| compound | system | theory | nitrogen–oxygen bond distance in the defect center [Å] |
|---|---|---|---|
| m-HfO$_2$ | ($\mathrm{N_{O}}$–$\mathrm{Ti_{Hf}}$) defect complex, q = +2, 3-coordinate O site, point group C1 | PBEsol at r2SCAN's lattice | 1.369 |